First-principles data

Formula, Space group, System, Method, Remark, Result
tetragonal KNdTe4 (potassium neodymium telluride), P4/nbm, -, r2SCAN+rVV10, -, formation energy from the elements -1.1 eV per atom
(11-1)-oriented monoclinic Be4P6N12S surface, Cm, -, r²SCAN, may be polar, surface formation energy 1.2 J/m²
(111)-oriented Cu3Au-type Pt3Zn surface, -, -, PBE, -, surface formation energy 1.4 J/m²
tetragonal LaIrZnGe2 (lanthanum iridium zinc germanide), P4/nmm, -, r²SCAN, -, average volume per atom 19 Å³/atom
Mg2Cu2GaAl, Ama2, -, r²SCAN, -, average volume per atom 15 Å³/atom
tetragonal TaAs (tantalum arsenide), I41md, (001)-oriented surface, r2SCAN+rVV10, -, surface formation energy 2.6 J/m²
Si in the Ge(001) surface at a strain of +1% and I chemical potential Δμ = −0.39 eV, -, -, r²SCAN, -, surface energy per unit area 0.686 J/m²; distance in chemical potential to a phase boundary 0.32 eV; ΔE (segregation) -0.0975 eV
orthorhombic NbCo2Ni intermetallic, Ama2, -, r²SCAN, -, average volume per atom 12 Å³/atom
Pt/Ru(0001) at 260 °C and 10000 Pa, -, -, PBE, counted from water less hydrogen, ΔE_O 1.87 eV
"Si: silicon with 2 B and 1 N added, and 2 Si removed, in charge state −1, structure 03ce9f", -, -, r²SCAN, -, energy relative to the starting structure -0.56 eV
tetragonal Dy2CoGa8 intermetallic, P4/mmm, H interstitial defect, r²SCAN, 4f moments left out, binding energy of an extra hydrogen atom to the host lattice -0.61 eV; V(host + one H atom) − V(host) 5.3 Å3; total magnetic moment of the cell with one extra H atom relative to the pristine cell 0.00 μ_B
tetragonal Rb5Tl2Pb2F11 (rubidium thallium lead fluoride), I4/mmm, -, r²SCAN, -, magnetization M 0.0 μB per atom
rhombohedral ThIr3 intermetallic, R-3m, (0001)-oriented surface, PBE, -, surface formation energy 1.9 J/m²
CmCrGe3, P63/mmc, -, r²SCAN, -, calculated density 9.14 g/cc; energy above the convex hull of competing phases 23 meV atom⁻¹; atomization energy per atom 4.14 eV per atom; density of states at the Fermi level 0.35 per eV per atom
trigonal Cs2CaTe2 (cesium calcium telluride), P-3m1, (11-20)-oriented surface, r2SCAN+rVV10, -, surface formation energy 0.1 J/m²
Au grown on Pd(100) at 342 K with a deposition rate of 0.05 ML/s, -, -, PBE, -, terrace migration barrier 0.594 eV; barrier for diffusion down a step 0.502 eV